Simulation summary

Within evGW0@r2SCAN, AgInSnTe4 (I-4) is found to have a calculated band gap of 1.48 eV.

Within DFT (PBEsol), fergusonite lanthanum niobate (No. 15) (+2.25% [100]/[010] shear strain) (remark: doubtful) is found to have a mean electron mass of 1.22 m_e.

Within PET-MAD-S 1.6 (machine-learned potential), Y3Ag2Al7 (R-3m) is found to have a shear modulus (Hill average) of 49.42 GPa, a Young's modulus (Hill average) of 122.7 GPa, an elastic constant C11 of 141.7 GPa, an elastic constant C12 of 39.04 GPa, an elastic constant C13 of 52.21 GPa and an elastic constant C33 of 143.9 GPa.

In3B4N4P3 (No. 160) was studied in r2SCAN+rVV10, where its density equals 5.002 g/cm³, its mean distance to the nearest neighbour equals 1.889 Å, its lattice constant a equals 3.090 Å, its lattice constant c equals 64.62 Å and its mean distance from the In site to its first shell of neighbours equals 2.095 Å.

Pt4Cu3AgSb8 (No. 164) was studied in r2SCAN meta-GGA, where its density equals 10.19 g/cm³, its mean distance to the nearest neighbour equals 2.708 Å, its lattice constant a equals 8.479 Å, its lattice constant c equals 5.374 Å and its mean distance from the Sb site to its 6 nearest neighbours equals 2.794 Å.

B8 magnesium telluride was studied in SCAN0, where its calculated band gap equals 2.46 eV. Experimentally, MgTe (phase not stated) has a band gap of 3.6 eV.

Within HSE06 hybrid DFT, OsTlCl6 (No. 166) is found to have a calculated band gap of 1.88 eV.

BaAl2TiO6 (No. 155) was studied in r2SCAN meta-GGA, where its hole mass (harmonic mean over directions) equals 1.019 m_e.

Ga4S2Se3Te (No. 6) was studied in rev-vdW-DF2, where its energy of formation equals -0.47 eV/atom.

Within PET-OMat-S (machine-learned potential), InGa6P4Sb3 (No. 8) is found to have a lowest optical phonon at the zone centre (negative if imaginary) of 39.70 cm⁻¹.

Within r2SCAN meta-GGA, Ca8Te3SeH8 (No. 12) (remark: doubtful) is found to have a mean electron mass of 0.44 m_e.

Within AM05, PdAuSn6 (No. 148) (remark: doubtful: it includes the strain energy of another functional's geometry) is found to have an energy of formation of -0.14 eV/atom.

Within DFT (PBEsol), cesium tetrabromomanganate(II) (Cs2MnBr4) (No. 139) (keeping the Cs2MnCl4 lattice) is found to have an elastic constant C44 of -4.79 GPa and a largest spin moment on one atom of 4.386 μB.

Within WC, Mg3In2Ga3 (No. 71) is found to have a density of states within about 0.2 eV of the Fermi level of 0.390 states/eV per atom.

HfSi3C4 (No. 38) was studied in DFT-LDA (remark: doubtful: it includes the strain energy of another functional's geometry), where its energy of formation equals -0.03 eV/atom.

Within r2SCAN meta-GGA, Co7Pt (No. 225) (+2% (001) biaxial strain) (remark: doubtful) is found to have an energy relative to the unstrained cell of 5.226 meV/atom.

InAl3BAs5 (R3m) was studied in DFT (PBEsol) (remark: without LO-TO splitting), where its top optical phonon equals 611 cm-1.

Within r2SCAN meta-GGA, Sn6Ge5Si (No. 156) (-0.8% (0001) biaxial strain) is found to have a strain normal to the (0001) plane of 0.381 %.

C4N5S3 (P-1) (-1% biaxial strain in the (100) plane) was studied in r2SCAN+D3(BJ), where its density of states within about 0.4 eV of the Fermi level equals 0.185 states/eV per atom, its energy relative to the unstrained cell equals 0.273 meV/atom and its mean in-plane stress, positive in tension equals -0.265 GPa.

Within r2SCAN meta-GGA, L12 Ni3Fe (Pm-3m) is found to have an elastic constant C44 of 143.6 GPa, a largest spin moment on one atom of 3.167 μB, a Poisson's ratio (Hill average) of 0.288, a longitudinal speed of sound in a polycrystal of 6.260 km/s, a transverse speed of sound in a polycrystal of 3.417 km/s and an elastic Debye temperature of 512.6 K. In experiments on it, the C44 is 124 GPa (298 K) and the ordered moment is 2.97 μB (Cu3Au type (L1_2), for Fe, 298 K, neutron diffraction and magnetization). In experiments on Ni3Fe (phase not stated), the Debye temperature is 400 K (calorimetric, approximate value, specific heat).

CuTa2O6 (P42/mnm) (-1.5% uniaxial strain along [110]) was studied in r2SCAN meta-GGA, where its volume equals 11.4 Å³/atom.

Within HSE06+D3, C6H5NO3 (P21/m) (at 1 GPa) is found to have a calculated smallest direct gap of 3.975 eV and a hole mass (harmonic mean over directions) of 2.036 m_e.

LiBiO2 (No. 11) was studied in EV93, where its calculated smallest direct gap equals 2.631 eV.

Within DFT (PBEsol), TaCu5 (P-62m) (+3% uniaxial strain along [0001]) is found to have a calculated band gap of 0.00 eV.